At the r²SCAN level, La<sub>2</sub>GeSi<sub>2</sub> (space group Cmcm) shows a modulus of elasticity in shear of 39.5 GPa, a modulus of elasticity of 100 GPa, a Poisson's ratio (μ) of 0.27, a crystallographic density D<sub>x</sub> of 5.65 g/cm3, a bulk modulus (K) of 72.5 GPa and an elastic anisotropy (universal index) of 0.50.